DFT results

Pb2InI5 (space group I4/mcm) was studied in r²SCAN+rVV10, where its hole effective mass in the heaviest direction equals 1.04 mₑ, its VB1–VB2 splitting at the VBM equals 0.70 eV, its minimum CB to CB+1 separation ΔE$_{min}$ around the CBM equals 0.44 eV, its minimum energy spacing between the highest and second-highest valence bands near the band edge equals 0.15 eV and its electron DOS effective mass m*$_{DOS}$ (limited) equals 0.38 mₑ. Os2Ir7C (space group P-6m2) was studied in r²SCAN, where its E$_{form}$ equals 0.16 eV/atom. Within r²SCAN+rVV10, monoclinic KTlTe$_{3}$ (space group C2/c, monoclinic) is found to have a mean atomic volume of 35.0 Å³/atom. monoclinic Hg$_{3}$SnF$_{6}$ (space group P2$_{1}$/c, monoclinic) was studied in r²SCAN, where its density ρ equals 6.92 g/cm^3, its energy relative to the most stable decomposition products equals 22 meV/atom and its cohesive energy (E$_{coh}$) equals 2.91 eV/atom.